formula  space group  method  remark  ΔHf [eV atom⁻¹]  experimental value
BaSeAs2O8  No. 12  r²SCAN  -  -1.51  -
PtCo8  No. 139  GGA-PBEsol  -  0.00  -
Ta2RuPt  No. 139  GGA-PBEsol  -  -0.48  -
VNiGe  No. 11  r²SCAN  -  -0.29  -
AgCu2PS4  No. 31  HSE  -  -0.37  -
Sr3Zn3CdIn2Ga6  No. 5  SOGGA11  doubtful: it includes the strain energy of another functional's geometry  -0.35  -
Ba4Sr4Ca5  No. 87  PET-OMat-S (machine-learned potential)  -  0.03  -
aluminium sulphide (Al2S3)  No. 167  WC  -  -1.19  Al2S3 (P61): formation enthalpy -172.9 kcal/mol, or -1.5 eV/atom (298 K, combustion microbomb calorimetry)
Ir2Rh3  P21/m  PET-OMAD-S (machine-learned potential)  -  -0.02  -
TiNbPdZn  P4mm  vdW-DF-cx  doubtful: it includes the strain energy of another functional's geometry  -0.30  -
AuCu3-type YbTl3  -  r2SCAN+rVV10  -  -0.37  formation enthalpy -26.21 kcal/mol (AuCu3 type, 298 K, DTA)
zirconium tritelluride (ZrTe3)  No. 11  r2SCAN+D3(BJ)  -  -0.84  -
KTlCu2Cl4  No. 23  r²SCAN  -  -1.14  -
Pd3Pt3Ge8  No. 10  r²SCAN  doubtful: it includes the strain energy of another functional's geometry  -0.31  -
Ag7CuAu  No. 8  r2SCAN+SOC  -  0.01  -
Zr4PtZn  No. 12  GGA-PBEsol  -  -0.46  -